Crystal & Symmetry & Functional & Mean atomic volume [Å3/atom] \\
\hline
tetragonal ZnHg2Nb6 & No. 139 & r2SCAN+rVV10 & 18 \\
triclinic RhPtSe2ICl & No. 2 & rev-vdW-DF2 & 25 \\
tetragonal HgAg2GeSe4 & No. 82 & r2SCAN+rVV10 & 26 \\
TlCa2Mo2ReO12 & P2/c & DFT (r2SCAN) & 14 \\
tetragonal AlGaFeSe4 & No. 82 & DFT (r2SCAN) & 24 \\
hexagonal Co4PaB & No. 191 & DFT (r2SCAN) & 12 \\
rhombohedral In2Hf5B8 & No. 166 & DFT (r2SCAN) & 12 \\
orthorhombic Al2NiTb & No. 63 & DFT (r2SCAN) & 18 \\